When tetragonal Co$_4$PtFe$_4$ (I4/mmm, #139) is calculated with GGA-PBEsol, the enthalpy of formation is 0.01 eV per atom.